Relaxed structures from a DFT study of an O vacancy near the interface of SiO2 on Si(001) (model 3)

They can include metastable forms and reference structures, such as a clean host or a free molecule. Learned potentials proposed many of the starting structures, and made any amorphous part.

A reaction's end (H8O69Si133), relaxed in r2SCAN:
210
Lattice="10.8886 0 0 0 10.8886 0 0.5359 0.1607 30.0152" pbc="T T T"
O 2.861 8.21 0.186
O 8.369 2.732 0.257
Si 1.719 7.114 0.65
Si 1.335 1.292 0.707
Si 4.439 4.118 0.68
Si 9.213 9.116 0.713
Si 3.967 9.344 0.658
Si 7.292 1.604 0.803
Si 7.509 7.399 0.75
Si 9.501 3.774 0.861
Si 2.858 5.416 1.885
Si 5.628 8.219 1.936
Si 2.855 0.048 1.998
Si 8.371 5.536 1.958
Si 0.132 8.222 1.984
Si 5.715 2.786 2.095
Si 8.347 10.851 2.079
Si 0.076 2.586 2.198
Si 4.258 1.397 3.348
Si 1.516 4.078 3.331
Si 4.265 6.779 3.272
Si 7.026 4.191 3.409
Si 9.745 6.803 3.383
Si 1.483 9.581 3.368
Si 6.885 9.575 3.4
Si 9.651 1.258 3.538
Si 2.881 8.16 4.641
Si 2.882 2.744 4.709
Si 0.185 5.432 4.736
Si 5.59 5.483 4.733
Si 8.306 8.175 4.695
Si 5.565 0.041 4.763
Si 8.317 2.745 4.764
Si 0.165 10.848 4.838
Si 1.523 1.383 6.102
Si 6.934 1.399 6.11
Si 4.233 4.106 6.081
Si 9.701 4.081 6.103
Si 1.54 6.817 6.063
Si 6.952 6.837 6.091
Si 4.199 9.526 6.062
Si 9.647 9.496 6.123
Si 8.312 5.444 7.429
Si 2.875 5.461 7.448
Si 0.145 8.139 7.438
Si 5.57 8.193 7.438
Si 2.857 10.885 7.441
Si 0.152 2.721 7.47
Si 5.576 2.748 7.455
Si 8.296 10.902 7.454
Si 4.21 1.376 8.784
Si 9.658 1.365 8.827
Si 1.513 4.089 8.808
Si 6.951 4.097 8.808
Si 4.223 6.83 8.818
Si 9.675 6.784 8.796
Si 1.483 9.524 8.794
Si 6.915 9.556 8.808
Si 8.285 8.151 10.111
Si 2.873 2.728 10.161
Si 8.289 2.731 10.188
Si 11.023 5.421 10.16
Si 5.594 5.461 10.158
Si 2.833 8.181 10.175
Si 5.545 10.929 10.157
Si 11.02 10.873 10.165
Si 1.511 1.355 11.502
Si 6.873 1.398 11.542
Si 4.236 4.106 11.516
Si 9.668 4.084 11.546
Si 1.483 6.775 11.524
Si 6.955 6.812 11.521
Si 9.622 9.493 11.475
Si 4.18 9.584 11.518
Si 10.928 8.085 12.834
Si 5.561 8.206 12.803
Si 8.22 10.837 12.791
Si 11.051 2.698 12.852
Si 2.886 5.443 12.886
Si 8.305 5.45 12.914
Si 2.831 10.921 12.933
Si 5.551 2.795 12.954
Si 9.6 1.301 14.064
Si 1.397 9.44 14.119
Si 1.538 4.046 14.226
Si 4.252 6.882 14.197
Si 6.889 9.508 14.215
Si 4.18 1.442 14.326
Si 6.952 4.154 14.336
Si 9.626 6.783 14.342
Si 10.843 10.724 15.407
Si 8.38 2.675 15.51
Si 2.781 8.178 15.501
Si 11.074 5.38 15.591
Si 5.712 5.725 15.646
Si 5.601 10.952 15.556
Si 8.19 8.159 15.661
Si 3.008 2.953 15.756
O 0.991 0.827 16.198
Si 3.984 9.751 16.715
Si 10.088 3.633 16.802
Si 7.253 1.147 16.871
Si 4.164 4.604 16.873
Si 1.753 6.566 16.89
Si 9.345 9.716 16.908
O 2.308 2.577 17.248
Si 0.79 1.986 17.309
Si 6.796 7.106 17.262
O 2.958 5.588 17.414
O 8.307 10.894 17.42
H 3.098 10.679 17.469
O 6.684 1.984 18.145
H 9.621 4.023 18.145
O 4.925 3.991 18.177
O 1.004 7.179 18.197
Si 5.217 8.607 18.234
O 9.934 8.973 18.252
O 0.335 1.254 18.678
Si 6.21 3.335 18.891
O 9.469 6.397 18.893
Si 10.539 7.629 18.948
O 7.437 4.409 18.973
Si 7.895 5.984 19.111
O 4.184 7.753 19.196
O 5.903 9.749 19.221
Si 10.84 1.145 20.241
O 5.727 2.871 20.347
O 9.223 1.038 20.479
O 10.956 8.012 20.464
O 7.667 6.332 20.698
Si 5.566 10.201 20.745
Si 4.264 7.494 20.785
O 0.583 10.646 20.821
O 4.532 0.551 20.89
O 0.533 2.469 20.946
O 3.153 2.785 21.028
O 5.165 6.172 21.028
Si 4.612 2.142 21.255
O 2.811 7.182 21.41
Si 10.802 9.294 21.436
O 6.926 10.733 21.422
O 4.949 8.846 21.455
O 9.21 9.551 21.604
Si 8.498 11 21.61
Si 1.744 3.176 21.744
O 1.549 4.805 21.694
Si 6.559 5.965 21.838
Si 2.313 6.024 22.435
O 6.773 4.485 22.462
O 5.124 2.397 22.776
O 0.544 9.033 22.884
O 8.747 0.823 23.031
H 6.219 7.86 22.951
O 6.549 6.97 23.112
O 1.671 2.599 23.245
O 3.611 5.378 23.16
Si 6.141 3.421 23.525
O 1.443 6.721 23.604
H 8.742 7.436 23.658
H 2.089 3.09 23.96
Si 0.942 8.157 24.174
O 7.255 2.548 24.299
Si 8.131 1.201 24.467
O 5.356 4.251 24.672
Si 4.007 5.127 24.701
O 2.019 8.994 25.03
O 7.237 10.828 24.989
Si 9.071 7.43 25.074
O 10.625 7.867 25.2
O 2.782 4.24 25.309
O 9.368 1.509 25.459
O 4.174 6.532 25.459
O 8.856 5.922 25.669
O 5.638 8.767 25.738
O 8.22 8.526 25.926
Si 7.014 9.595 26.025
O 0.816 2.706 26.143
H 3.213 10.828 26.255
Si 4.701 7.661 26.489
Si 2.454 9.595 26.478
Si 10.216 2.242 26.616
Si 2.066 3.608 26.615
O 9.444 3.615 27.023
Si 9.038 5.186 27.099
O 3.435 8.451 27.124
O 3.138 2.669 27.369
O 1.185 9.943 27.443
O 5.29 4.215 27.459
O 6.946 10.238 27.507
O 1.639 4.83 27.568
O 5.544 6.877 27.634
O 5.398 1.5 27.749
O 10.408 1.147 27.804
O 7.654 5.276 27.911
O 10.19 6.031 27.886
Si 4.59 2.866 28.041
Si 6.083 5.451 28.174
Si 6.151 0.296 28.539
Si 11.133 10.748 28.497
Si 0.645 5.524 28.63
O 10.044 9.73 29.154
O 1.46 6.723 29.334
H 7.746 7.319 29.336
O 5.085 10.266 29.341
O 7.213 0.992 29.524
O 4.46 3.128 29.634
O 11.055 4.403 29.685
O 1.099 0.358 29.774
H 2.408 2.464 29.813
O 5.818 5.361 29.776

A reaction's end (H8O69Si133), relaxed in r2SCAN:
210
Lattice="10.8886 0 0 0 10.8886 0 0.5359 0.1607 30.0152" pbc="T T T"
O 2.785 8.154 0.116
O 8.287 2.664 0.225
Si 4.387 4.067 0.587
Si 1.626 7.063 0.569
Si 3.911 9.273 0.59
Si 1.268 1.252 0.69
Si 7.222 1.51 0.739
Si 9.118 9.065 0.744
Si 9.397 3.742 0.806
Si 7.433 7.341 0.763
Si 2.802 5.373 1.812
Si 5.554 8.178 1.927
Si 2.815 10.887 1.944
Si 5.655 2.732 2.026
Si 8.302 5.482 1.965
Si 0.076 8.171 1.956
Si 10.912 2.591 2.146
Si 8.277 10.812 2.089
Si 4.2 6.727 3.244
Si 4.21 1.353 3.311
Si 1.473 4.056 3.3
Si 1.444 9.535 3.332
Si 6.96 4.123 3.386
Si 9.7 6.757 3.37
Si 6.82 9.533 3.402
Si 9.616 1.241 3.502
Si 2.841 8.123 4.627
Si 2.842 2.71 4.68
Si 0.155 5.404 4.729
Si 5.542 5.438 4.711
Si 8.266 8.138 4.686
Si 8.28 2.709 4.752
Si 0.134 10.821 4.803
Si 5.518 10.904 4.759
Si 1.493 1.349 6.087
Si 6.905 1.365 6.11
Si 9.671 4.048 6.096
Si 4.197 4.066 6.073
Si 1.511 6.788 6.065
Si 6.918 6.792 6.079
Si 4.163 9.489 6.061
Si 9.621 9.47 6.106
Si 8.292 5.418 7.432
Si 11.013 8.123 7.439
Si 5.553 8.16 7.439
Si 2.831 10.861 7.443
Si 0.133 2.692 7.467
Si 5.557 2.726 7.458
Si 2.857 5.434 7.451
Si 8.28 10.875 7.455
Si 4.195 1.35 8.791
Si 9.648 1.338 8.839
Si 1.501 4.059 8.814
Si 6.94 4.072 8.822
Si 4.216 6.796 8.833
Si 9.663 6.763 8.801
Si 1.467 9.503 8.81
Si 6.906 9.526 8.815
Si 8.285 8.133 10.13
Si 2.871 2.708 10.181
Si 8.289 2.713 10.207
Si 5.596 5.436 10.192
Si 11.027 5.407 10.17
Si 2.84 8.167 10.188
Si 5.544 10.912 10.167
Si 11.014 10.858 10.194
Si 1.519 1.337 11.536
Si 1.504 6.755 11.537
Si 9.62 9.475 11.51
Si 4.192 9.57 11.544
Si 6.875 1.378 11.565
Si 4.246 4.066 11.557
Si 9.679 4.074 11.565
Si 6.963 6.8 11.555
Si 5.585 8.212 12.847
Si 8.21 10.821 12.833
Si 11.07 2.7 12.884
Si 2.92 5.439 12.917
Si 8.329 5.444 12.946
Si 10.962 8.073 12.851
Si 5.568 2.756 13.015
Si 2.857 10.912 12.974
Si 9.601 1.298 14.077
Si 4.299 6.876 14.245
Si 1.437 9.419 14.151
Si 1.579 4.048 14.26
Si 6.887 9.512 14.303
Si 4.211 1.393 14.422
Si 6.974 4.153 14.373
Si 9.67 6.784 14.364
Si 10.894 10.75 15.399
Si 8.389 2.663 15.544
Si 2.816 8.154 15.549
Si 11.114 5.383 15.625
Si 5.799 5.761 15.71
Si 8.275 8.186 15.692
Si 5.583 10.886 15.742
Si 3.074 2.977 15.797
O 1.077 0.903 16.082
Si 10.109 3.643 16.808
Si 4.25 4.632 16.922
Si 1.801 6.549 16.939
Si 4.002 9.581 16.946
Si 9.421 9.768 16.933
Si 7.284 1.162 16.967
Si 0.834 2.006 17.244
O 2.349 2.603 17.28
Si 6.969 7.116 17.353
O 3.036 5.608 17.478
O 8.367 10.917 17.48
H 3.092 10.506 17.68
O 5.065 4.038 18.205
H 9.682 4.03 18.167
O 6.817 2.045 18.264
O 1.088 7.202 18.253
O 10.014 9.004 18.26
Si 5.409 8.506 18.442
O 11.217 1.17 18.542
Si 6.361 3.438 18.956
Si 10.656 7.717 19.016
O 7.594 4.497 19.061
O 9.595 6.487 19.127
O 5.971 9.867 19.215
Si 8.022 6.057 19.338
O 4.936 7.512 19.682
Si 10.977 1.357 20.125
O 5.881 3.106 20.445
O 9.392 1.397 20.519
O 0.748 2.763 20.506
O 11.133 8.258 20.473
O 4.607 0.814 20.744
Si 5.671 10.496 20.673
O 0.741 10.935 20.849
O 7.784 6.334 20.943
O 3.287 3.04 21.031
O 7.06 0.204 21.227
Si 4.714 2.357 21.257
O 1.672 5.119 21.258
Si 4.72 7.706 21.285
Si 10.958 9.566 21.405
Si 1.802 3.499 21.477
O 9.35 9.876 21.474
Si 8.606 0.443 21.561
O 3.164 7.388 21.597
O 5.106 9.274 21.609
O 5.626 6.767 22.236
Si 2.354 6.167 22.289
H 8.209 9.01 22.316
Si 7.135 6.138 22.466
O 6.965 4.516 22.736
H 6.665 9.076 22.661
O 5.196 2.463 22.799
O 7.507 8.67 22.9
O 0.634 9.246 22.875
O 1.388 3.008 22.957
O 8.702 0.99 23.064
O 3.417 5.245 23.094
O 1.284 6.747 23.338
H 1.817 3.363 23.743
Si 6.167 3.447 23.658
O 9.774 7.586 23.915
Si 0.435 7.999 23.902
Si 8.341 7.018 24.447
Si 8.049 1.153 24.536
O 7.137 2.49 24.53
Si 3.849 5.085 24.633
O 5.248 4.297 24.685
O 7.181 10.717 24.923
O 2.653 4.194 25.281
O 3.989 6.546 25.284
O 8.694 5.701 25.397
O 0.962 8.424 25.364
O 9.292 1.372 25.544
O 7.787 8.147 25.547
H 2.553 10.383 25.57
O 5.33 8.822 25.731
Si 6.843 9.432 25.879
O 0.713 2.648 26.176
Si 1.921 9.306 26.34
Si 4.436 7.632 26.399
Si 2.003 3.523 26.604
Si 10.105 2.206 26.66
Si 8.925 5.165 26.904
O 9.287 3.574 26.975
O 3.082 8.331 26.959
O 3.125 2.574 27.276
O 5.298 4.097 27.389
O 6.927 10.067 27.39
O 5.275 6.794 27.521
O 1.019 9.959 27.515
O 1.622 4.724 27.606
O 10.164 5.983 27.602
O 5.379 1.377 27.699
O 7.559 5.41 27.739
O 10.294 1.182 27.911
Si 4.575 2.758 27.969
Si 5.981 5.424 28.053
Si 6.153 11.035 28.443
Si 0.531 5.496 28.515
Si 10.973 10.746 28.571
O 9.878 9.712 29.184
O 1.32 6.7 29.262
H 7.692 7.258 29.344
O 5.083 10.124 29.259
O 7.205 0.848 29.451
O 4.413 3.053 29.558
O 10.837 4.434 29.576
H 2.329 2.349 29.707
O 5.751 5.312 29.665
O 0.939 0.295 29.869

A reaction's end (H8O69Si133), relaxed in r2SCAN:
210
Lattice="10.8886 0 0 0 10.8886 0 0.5359 0.1607 30.0152" pbc="T T T"
O 2.859 8.21 0.186
O 8.365 2.733 0.257
Si 1.718 7.113 0.65
Si 1.335 1.297 0.708
Si 4.444 4.113 0.682
Si 7.508 7.401 0.748
Si 9.214 9.118 0.711
Si 3.966 9.344 0.657
Si 7.29 1.604 0.806
Si 9.496 3.777 0.86
Si 2.859 5.415 1.881
Si 5.627 8.22 1.934
Si 2.853 0.049 1.996
Si 8.368 5.538 1.958
Si 0.131 8.221 1.984
Si 5.714 2.783 2.101
Si 8.347 10.851 2.08
Si 0.072 2.588 2.197
Si 4.255 1.395 3.35
Si 1.514 4.079 3.328
Si 4.263 6.779 3.27
Si 7.025 4.192 3.41
Si 9.743 6.804 3.382
Si 1.481 9.582 3.367
Si 6.883 9.575 3.4
Si 9.649 1.259 3.538
Si 2.879 8.159 4.64
Si 2.879 2.744 4.708
Si 0.183 5.431 4.734
Si 5.587 5.484 4.733
Si 8.303 8.174 4.695
Si 5.562 0.04 4.763
Si 8.314 2.745 4.764
Si 0.163 10.848 4.837
Si 1.52 1.383 6.102
Si 6.93 1.399 6.11
Si 4.229 4.105 6.08
Si 9.699 4.081 6.102
Si 1.537 6.817 6.061
Si 6.949 6.837 6.09
Si 4.196 9.525 6.061
Si 9.644 9.496 6.122
Si 8.308 5.443 7.428
Si 2.871 5.461 7.447
Si 0.141 8.138 7.436
Si 5.567 8.192 7.438
Si 2.853 10.884 7.44
Si 0.149 2.72 7.469
Si 5.572 2.748 7.454
Si 8.292 10.902 7.453
Si 4.205 1.375 8.783
Si 9.654 1.364 8.826
Si 1.509 4.088 8.807
Si 6.947 4.096 8.806
Si 4.219 6.829 8.817
Si 9.671 6.783 8.794
Si 1.479 9.523 8.792
Si 6.911 9.555 8.807
Si 8.28 8.15 10.109
Si 2.869 2.727 10.16
Si 8.284 2.729 10.187
Si 11.018 5.42 10.159
Si 5.589 5.46 10.157
Si 2.828 8.18 10.174
Si 5.54 10.928 10.155
Si 11.015 10.872 10.163
Si 1.506 1.353 11.501
Si 6.868 1.397 11.54
Si 4.231 4.104 11.515
Si 9.663 4.083 11.545
Si 1.477 6.774 11.521
Si 6.949 6.811 11.519
Si 9.617 9.492 11.473
Si 4.175 9.583 11.516
Si 10.922 8.083 12.832
Si 5.555 8.204 12.801
Si 8.214 10.836 12.789
Si 11.044 2.696 12.85
Si 2.88 5.442 12.884
Si 8.298 5.448 12.912
Si 2.825 10.919 12.932
Si 5.545 2.792 12.953
Si 9.594 1.299 14.063
Si 1.392 9.438 14.118
Si 1.531 4.045 14.224
Si 4.244 6.88 14.194
Si 6.882 9.508 14.213
Si 4.173 1.439 14.326
Si 6.945 4.151 14.333
Si 9.619 6.782 14.339
Si 10.835 10.72 15.406
Si 8.373 2.673 15.508
Si 2.776 8.177 15.499
Si 11.067 5.378 15.589
Si 5.703 5.721 15.641
Si 5.593 10.948 15.557
Si 8.182 8.157 15.656
Si 3.001 2.95 15.753
O 0.981 0.822 16.201
Si 3.977 9.747 16.719
Si 10.08 3.631 16.8
Si 7.245 1.146 16.871
Si 4.157 4.601 16.871
Si 1.747 6.565 16.885
Si 9.335 9.714 16.905
O 2.3 2.574 17.246
Si 0.782 1.985 17.308
Si 6.785 7.104 17.252
O 2.948 5.583 17.41
O 8.3 10.894 17.418
H 3.088 10.676 17.467
O 6.679 1.983 18.145
H 9.613 4.019 18.143
O 4.917 3.988 18.175
O 0.996 7.181 18.192
Si 5.204 8.595 18.239
O 9.924 8.973 18.252
O 11.217 1.257 18.681
Si 6.203 3.335 18.89
O 9.46 6.394 18.877
Si 10.529 7.624 18.938
O 7.429 4.41 18.969
Si 7.882 5.987 19.096
O 4.173 7.73 19.189
O 5.895 9.733 19.226
Si 10.839 1.129 20.241
O 5.723 2.871 20.347
O 9.224 0.991 20.481
O 10.939 8.002 20.459
O 7.648 6.358 20.673
Si 4.247 7.478 20.784
Si 5.555 10.172 20.755
O 0.589 10.629 20.809
O 4.55 0.548 20.902
O 0.524 2.445 20.967
O 3.147 2.765 21.032
O 5.143 6.151 21.023
Si 4.614 2.137 21.259
O 2.789 7.155 21.401
O 4.897 8.839 21.443
Si 10.832 9.279 21.437
O 6.935 10.676 21.427
Si 8.493 10.978 21.625
O 1.543 4.777 21.723
O 9.233 9.528 21.675
Si 1.742 3.15 21.759
Si 6.552 5.987 21.831
Si 2.31 6.007 22.442
O 6.771 4.494 22.453
O 5.124 2.406 22.78
H 6.506 6.959 22.912
H 8.727 8.136 22.941
O 0.59 9.019 22.876
O 8.735 0.823 23.033
O 3.618 5.376 23.166
O 1.682 2.561 23.257
Si 6.146 3.433 23.518
O 8.694 7.357 23.513
O 1.452 6.704 23.624
H 2.099 3.055 23.971
Si 0.961 8.146 24.179
O 7.257 2.56 24.297
Si 8.125 1.21 24.471
O 5.37 4.268 24.672
Si 4.01 5.125 24.707
O 2.034 8.987 25.036
O 7.231 10.84 24.997
Si 9.084 7.445 25.076
O 10.63 7.892 25.2
O 2.791 4.235 25.317
O 9.37 1.513 25.455
O 4.188 6.533 25.458
O 8.858 5.944 25.662
O 5.649 8.759 25.753
O 8.235 8.546 25.916
Si 7.018 9.6 26.027
O 0.82 2.705 26.144
H 3.222 10.826 26.261
Si 4.703 7.66 26.499
Si 2.46 9.595 26.483
Si 10.217 2.247 26.611
Si 2.07 3.605 26.621
O 9.447 3.626 27.006
Si 9.042 5.197 27.087
O 3.437 8.449 27.133
O 3.14 2.665 27.377
O 1.187 9.949 27.44
O 5.295 4.21 27.46
O 6.955 10.238 27.512
O 1.641 4.828 27.571
O 5.538 6.871 27.646
O 5.401 1.495 27.746
O 10.405 1.152 27.8
O 7.657 5.282 27.898
O 10.196 6.038 27.874
Si 4.594 2.861 28.043
Si 6.087 5.446 28.176
Si 6.153 0.293 28.54
Si 11.134 10.754 28.493
Si 0.643 5.526 28.628
O 10.047 9.736 29.153
O 1.458 6.723 29.334
H 7.747 7.319 29.334
O 5.086 10.262 29.338
O 7.209 0.992 29.529
O 4.468 3.121 29.636
O 11.044 4.406 29.68
O 1.103 0.367 29.766
H 2.41 2.475 29.821
O 5.832 5.35 29.779

A reaction's end (H8O69Si133), relaxed in r2SCAN:
210
Lattice="10.8886 0 0 0 10.8886 0 0.5359 0.1607 30.0152" pbc="T T T"
O 2.785 8.154 0.116
O 8.287 2.665 0.226
Si 4.388 4.068 0.587
Si 1.626 7.064 0.57
Si 3.911 9.273 0.59
Si 1.268 1.252 0.69
Si 7.222 1.51 0.739
Si 9.118 9.065 0.744
Si 9.397 3.742 0.806
Si 7.433 7.341 0.763
Si 2.802 5.374 1.812
Si 5.554 8.178 1.927
Si 2.815 10.887 1.944
Si 5.655 2.732 2.026
Si 8.302 5.482 1.965
Si 0.076 8.171 1.956
Si 10.912 2.591 2.146
Si 8.277 10.813 2.089
Si 4.2 6.727 3.244
Si 4.21 1.353 3.311
Si 1.473 4.056 3.3
Si 1.444 9.535 3.332
Si 6.96 4.123 3.386
Si 9.7 6.757 3.37
Si 6.82 9.533 3.402
Si 9.615 1.241 3.502
Si 2.841 8.123 4.628
Si 2.842 2.71 4.68
Si 0.155 5.404 4.729
Si 5.541 5.438 4.712
Si 8.266 8.138 4.686
Si 8.28 2.71 4.753
Si 0.134 10.821 4.803
Si 5.518 10.904 4.759
Si 1.493 1.349 6.087
Si 6.906 1.365 6.11
Si 9.671 4.048 6.096
Si 4.197 4.066 6.073
Si 1.511 6.788 6.065
Si 6.918 6.792 6.079
Si 4.163 9.489 6.061
Si 9.621 9.47 6.107
Si 8.292 5.418 7.432
Si 11.013 8.123 7.439
Si 5.553 8.16 7.439
Si 2.831 10.861 7.443
Si 0.133 2.692 7.468
Si 5.557 2.726 7.459
Si 2.857 5.434 7.451
Si 8.28 10.875 7.455
Si 4.195 1.35 8.791
Si 9.648 1.338 8.839
Si 1.501 4.059 8.815
Si 6.94 4.072 8.822
Si 4.216 6.796 8.833
Si 9.663 6.763 8.801
Si 1.467 9.503 8.81
Si 6.906 9.526 8.815
Si 8.285 8.133 10.131
Si 2.871 2.708 10.181
Si 8.289 2.713 10.208
Si 5.596 5.436 10.192
Si 11.027 5.407 10.17
Si 2.84 8.167 10.188
Si 5.544 10.912 10.167
Si 11.014 10.858 10.194
Si 1.519 1.337 11.537
Si 1.504 6.755 11.537
Si 9.62 9.475 11.51
Si 4.192 9.57 11.544
Si 6.875 1.378 11.565
Si 4.246 4.066 11.558
Si 9.679 4.074 11.565
Si 6.963 6.8 11.555
Si 5.585 8.212 12.847
Si 8.21 10.821 12.833
Si 11.07 2.7 12.884
Si 2.92 5.439 12.917
Si 8.329 5.444 12.946
Si 10.962 8.073 12.851
Si 5.568 2.756 13.015
Si 2.857 10.912 12.974
Si 9.601 1.298 14.077
Si 4.299 6.876 14.245
Si 1.437 9.419 14.151
Si 1.579 4.048 14.26
Si 6.887 9.512 14.303
Si 4.212 1.393 14.422
Si 6.974 4.153 14.373
Si 9.671 6.784 14.364
Si 10.894 10.75 15.399
Si 8.389 2.663 15.544
Si 2.816 8.154 15.55
Si 11.115 5.383 15.625
Si 5.8 5.761 15.71
Si 8.275 8.186 15.693
Si 5.583 10.886 15.742
Si 3.074 2.977 15.797
O 1.077 0.903 16.082
Si 10.109 3.643 16.809
Si 4.25 4.632 16.922
Si 1.802 6.549 16.939
Si 4.002 9.581 16.946
Si 9.421 9.768 16.934
Si 7.284 1.162 16.967
Si 0.834 2.006 17.244
O 2.349 2.603 17.28
Si 6.969 7.116 17.354
O 3.036 5.607 17.478
O 8.367 10.917 17.48
H 3.092 10.506 17.68
O 5.065 4.038 18.205
H 9.683 4.03 18.167
O 6.817 2.044 18.264
O 1.088 7.201 18.253
O 10.014 9.004 18.26
Si 5.409 8.506 18.443
O 11.217 1.17 18.542
Si 6.361 3.437 18.956
Si 10.656 7.717 19.017
O 7.594 4.497 19.06
O 9.595 6.487 19.128
O 5.971 9.867 19.216
Si 8.022 6.057 19.338
O 4.936 7.513 19.682
Si 10.977 1.357 20.125
O 5.881 3.106 20.445
O 9.392 1.397 20.519
O 0.748 2.763 20.506
O 11.133 8.258 20.473
O 4.607 0.814 20.744
Si 5.671 10.496 20.674
O 0.741 10.935 20.849
O 7.784 6.333 20.943
O 3.287 3.04 21.031
O 7.06 0.204 21.228
Si 4.714 2.357 21.257
O 1.673 5.118 21.258
Si 4.72 7.706 21.285
Si 10.958 9.566 21.405
Si 1.802 3.499 21.477
O 9.35 9.876 21.474
Si 8.606 0.443 21.561
O 3.165 7.388 21.598
O 5.106 9.274 21.61
O 5.626 6.767 22.236
Si 2.354 6.167 22.289
H 8.21 9.011 22.316
Si 7.135 6.137 22.466
O 6.965 4.516 22.736
H 6.667 9.076 22.662
O 5.196 2.463 22.799
O 7.509 8.668 22.898
O 0.634 9.246 22.875
O 1.389 3.007 22.957
O 8.703 0.989 23.064
O 3.416 5.245 23.094
O 1.284 6.747 23.337
H 1.819 3.362 23.743
Si 6.167 3.447 23.658
O 9.774 7.587 23.915
Si 0.435 7.999 23.903
Si 8.34 7.018 24.446
Si 8.05 1.153 24.536
O 7.137 2.49 24.529
Si 3.849 5.085 24.633
O 5.248 4.297 24.685
O 7.181 10.717 24.923
O 2.653 4.194 25.281
O 3.989 6.546 25.285
O 8.694 5.701 25.397
O 0.962 8.424 25.364
O 9.292 1.372 25.544
O 7.787 8.147 25.547
H 2.552 10.384 25.57
O 5.33 8.822 25.731
Si 6.843 9.432 25.879
O 0.713 2.649 26.176
Si 1.921 9.306 26.34
Si 4.436 7.632 26.399
Si 2.003 3.523 26.604
Si 10.105 2.206 26.661
Si 8.925 5.166 26.904
O 9.287 3.574 26.975
O 3.082 8.331 26.959
O 3.125 2.574 27.276
O 5.298 4.097 27.389
O 6.927 10.067 27.39
O 5.275 6.794 27.521
O 1.019 9.959 27.515
O 1.622 4.724 27.606
O 10.164 5.983 27.602
O 5.379 1.377 27.699
O 7.558 5.41 27.739
O 10.294 1.183 27.911
Si 4.575 2.758 27.969
Si 5.98 5.424 28.053
Si 6.153 11.035 28.443
Si 0.531 5.497 28.515
Si 10.973 10.746 28.571
O 9.878 9.712 29.184
O 1.32 6.7 29.262
H 7.692 7.258 29.344
O 5.082 10.124 29.259
O 7.205 0.848 29.451
O 4.414 3.054 29.558
O 10.837 4.435 29.577
H 2.33 2.35 29.708
O 5.751 5.313 29.665
O 0.94 0.295 29.869
